First-principles data

| Crystal | System | Functional | Remark | Minimum Sn–Rh separation [Å] | Sn solute Bader net charge [e] | Grain boundary expansion relative to the clean boundary, measured along the boundary normal [Å] |
|---|---|---|---|---|---|---|
| Sn at the Σ5 (310)[001] symmetric tilt grain boundary in fcc Rh | substituting for Rh, 4.38 solute atoms per nm² | r2SCAN | the solute changed the boundary's structure | 2.70 | 0.82 | 0.18 |